* Pb3GeSe4 (Pm-3m): PBEsol ΔHf -0.41 eV per atom
* Mo4S3Te5 (P3m1): rVV10 atomic volume 23.2 Å³ per atom
* Pb3Ti2SnO9 (Pm), +2% biaxial strain in the (001) plane: PBEsol lattice parameter along the a axis 5.827 Å, unit-cell parameter b 4.038 Å, length of lattice vector c 8.783 Å, mass per unit volume 8.202 g/cm^3, mean NN distance 2.031 Å, min. Ti–1NN distance 1.777 Å
* Ta2NbSe2Te4 (Cm): LDA (remark: doubtful: it includes the strain energy of another functional's geometry) ΔHf -0.56 eV per atom